DFT results

Task: estimate the DFT (r2SCAN) result for an O atom (bonded to 2 In and 2 Zn; 3.09 Å from the defect) at interstitial H (charge -1; as H on metal; nearest metals In at 2.0 Å, In at 2.1 Å, In at 2.8 Å, In at 3.0 Å and Zn at 3.0 Å) in amorphous In-Zn oxide (In:Zn = 2:1) (remark: such values missed their lab check; a learned potential made the glass; usually not the lowest form at this charge; includes a lasting rearrangement of the glass).
Answer: ¹⁷O C_Q 2.21 MHz and EFG tensor asymmetry 0.48

Q: What does DFT (r2SCAN) give for an O atom (bonded to 2 In and 1 Zn; to 3 In and 1 Zn without the defect; 3.03 Å from the defect) at an O vacancy with one H 2.2 Å away (charge -1; as H on metal; the missing O was bonded to 2 In and 1 Zn; the metals nearest to the vacant site are In at 1.6 Å, In at 1.8 Å, Zn at 2.3 Å, In at 3.2 Å and In at 3.3 Å) in amorphous In-Zn oxide (In:Zn = 1:1) (remark: such values missed their lab check; a learned potential made the glass; the structure isn't a minimum in HSE06; it may ionize in a larger cell; metals trap two of the electrons, and in HSE06 such forms are almost never as stable as charge +1)?
A: The ¹⁷O C_Q is 3.26 MHz and the EFG tensor asymmetry is 0.25.